Calculated properties

- HfIr6Sn (P4/mmm, No. 123): PET-OMat-S (machine-learned potential) B0 247 GPa
- LiNbIrTl (F-43m, No. 216), keeping the LiNbIrAl lattice: DFT-PBEsol B0 269 GPa
- SnCd2STe2 (C2/m): MACE-MPA-0 (machine-learned potential) B0 38 GPa
- Pt5InGe (P4/mmm): DFT-PBEsol B0 218 GPa